At the DFT-PBEsol level, rhombohedral Li$_{2}$TaNbO$_{6}$ in R3 shows a mean atomic volume of 11.1 A^3/atom.

At the PBEsol+D3(BJ) level, trigonal Sn$_{3}$Se$_{4}$Te$_{2}$ in P$\bar{3}$m1 (-2% biaxial strain in the (0001) plane) shows a computed energy band gap of 0.00 eV.

At the DFT (LDA) level, monoclinic HfTi$_{3}$Si$_{2}$Ge$_{2}$ in Pm shows a D(E) averaged from about 0.2 eV below to about 0.2 eV above E$_{F}$ of 0.280 states/eV per atom.

At the Tersoff (force field) level, alpha-cristobalite SiO2 in P41212 (-1.5% uniaxial strain along [001]) shows a ΔE vs. the undeformed cell of 0.503 meV per atom and a σ$_{uniaxial}$ (tensile > 0) of -0.697 GPa.

According to DFT-PBE, tetragonal In$_{4}$GaP$_{5}$ in I$\bar{4}$m2 has a CBM effective mass of 0.05 m₀.

According to PET-OMat-S (machine-learned potential), tetragonal SrScB$_{4}$C$_{4}$ in P4/m (-3% uniaxial strain along [110]) has a ΔE vs. the undeformed cell of 13.29 meV per atom and a σ$_{uniaxial}$ (tensile > 0) of -13.29 GPa.

At the DFT-PBE level, rhombohedral MgMnO$_{3}$ in R$\bar{3}$ (remark: not the ground state) shows a Voigt–Reuss–Hill shear modulus of 89.64 GPa, a Young's modulus E in the Hill approximation of 227.8 GPa, a stiffness matrix element C11 of 314.6 GPa, a stiffness matrix element C12 of 121.5 GPa, a stiffness matrix element C13 of 91.55 GPa and a stiffness matrix element C33 of 263.7 GPa.

According to AM05, rhombohedral ScAlO$_{3}$ in R32 (remark: doubtful) has a CBM effective mass of 1.81 m₀.

At the DFT-PBEsol level, rhombohedral MgScAlO$_{4}$ in R3m shows a mean atomic volume of 10.8 A^3/atom.

At the DFT-PBEsol level, tetragonal WMoO$_{6}$ in P4/n (+2% uniaxial strain along [100]) shows a CBM effective mass of 0.24 m₀.

At the GFN1-xTB (tight binding) level, tetragonal Ga$_{4}$PAs$_{3}$ in I$\bar{4}$2m (-4.5% biaxial strain in the (001) plane, other dimensions held) shows a ΔE vs. the undeformed cell of 44.54 meV per atom and an average in-plane stress (σ$_{xx}$ + σ$_{yy}$)/2 (tensile > 0) of -7.611 GPa.

At the PET-MAD-S 1.6 (machine-learned potential) level, trigonal InGaAlAs$_{3}$ in P3m1 shows a bulk elastic modulus of 62 GPa.

According to PET-OMAD-S (machine-learned potential), tetragonal Pb$_{3}$CGe$_{2}$ in I$\bar{4}$m2 has a Voigt–Reuss–Hill shear modulus of 18.36 GPa, a Young's modulus E in the Hill approximation of 48.87 GPa, a stiffness matrix element C11 of 73.82 GPa, a stiffness matrix element C12 of 30.32 GPa, a stiffness matrix element C13 of 40.15 GPa and a stiffness matrix element C33 of 65.12 GPa.

At the PBE+D3(BJ) level, rhombohedral CdSnPBi in R3m (on the lattice of CdSnPSb) (remark: doubtful: differences from other cells or methods may come from unequal k-meshes, smearings or other settings; without LO-TO splitting) shows a maximum zone-center phonon frequency (no LO-TO splitting) of 299 1/cm.

At the r2SCAN+D3(BJ) level, rhombohedral Li$_{4}$TaBiNb$_{2}$O$_{12}$ in R3 (remark: doubtful) shows a hole conductivity effective mass (directional harmonic mean) of 2.398 m₀.

At the MACE-MPA-0+D3(BJ) (machine-learned potential) level, tetragonal Pb$_{2}$ZrTiO$_{6}$ in P4mm shows a mean atomic volume of 14.0 A^3/atom.